Calculated properties

| formula | space group | system | method | remark | log₁₀(N_vac/N_host) for a trapped F fraction of 0.5 at T = 100 °C | log₁₀(N_vac/N_host) for a trapped F fraction of 0.5 at T = 400 °C | log₁₀(N_vac/N_host) for a trapped F fraction of 0.5 at T = 800 °C |
|---|---|---|---|---|---|---|---|
| Ni2Al3 | P-3m1 | one F atom captured by the Ni monovacancy | r²SCAN+rVV10 on rescaled r²SCAN geometries | not checked against measurements | -14.6 | -8.3 | -5.4 |